| formula | symmetry | case | method | remark | result |
|---|---|---|---|---|---|
| PO* dissociation to O* and P* on the Al/Sc-terminated Al3Sc(111) surface | - | - | optB88-vdW//rev-vdW-DF2 | not checked against measurements | ΔE_rxn (species adsorbed separately) -2.11 eV |
| Ru | P63/mmc | v_Ru, in a larger cell of 250 sites | RPBE | the same calculation in r2SCAN missed its lab check on diffusion in compounds, but not in pure metals | energy of formation 2.59 eV |